Calculated properties

crystal & symmetry & theory & electron effective mass m$_e$* at 28° to [101] [mₑ] & effective electron mass in the b direction [mₑ] & electron effective mass m$_e$* at 3° to [10$\bar{1}$] [mₑ] \\
\hline
CH$_5$ClNO$_3$PZn & No. 14 & r²SCAN+rVV10 & 0.55 & 0.56 & 1.2 \\